We ran r2SCAN on HSE06 geometries on Ir on C's site in C [Fd-3m] (charge 0, spin 1/2, about C3v symmetry, nucleus: C with 4 C at 1.50 to 1.56 Å and 1 Ir at 2.50 Å, 2.5 Å from the atom with the most spin, mean of 3 alike) (remark: in a test radical the isotropic part was over 25% off the all-electron value) and found that its A_iso(¹³C) is -15.2 MHz and its ¹³C anisotropic hyperfine parameter b (A∥ = a + 2b) is 0.63 MHz. When the complex formed by Mg replacing Si and Al replacing Si in 4H-SiC (4H polytype, charge 0, spin 3/2, on the hexagonal site of Si and the quasi-cubic site of Si, about Cs symmetry, nucleus: C with 2 Si at 1.83 Å, 1 Al at 1.96 Å and 1 Mg at 2.10 Å, with the most spin) is calculated with PBEsol on HSE06 geometries, the A_iso(¹³C) is 8.55 MHz, the ¹³C anisotropic hyperfine parameter b (A∥ = a + 2b) is 11.8 MHz and the Voronoi spin population of the atom is 0.446 electrons.